crystal; space group; case; functional; remark; substitution energy E_sub [eV]
Zr3AgZn2; P4/mmm; Nb substitutional on Zr (Nb(Zr)) (13-fold site), site fraction 1/12; DFT (r2SCAN); doubtful: it includes the strain energy of another functional's geometry; 0.76
LaPd4Al; Cmmm; Sc substitutional on La (Sc(La)), site fraction 1/6; DFT (r2SCAN); -; 1.08
MgCd2SeTe2; P1; Sb substitutional on Se (Sb(Se)) (next to 2 Cd and 2 Mg), site fraction 1/6; DFT-PBEsol; -; 2.40
GaSH; P1; P substituting for S (site 1 of 2), 1 in 8; BEEF-vdW; doubtful: it includes the strain energy of another functional's geometry; 1.97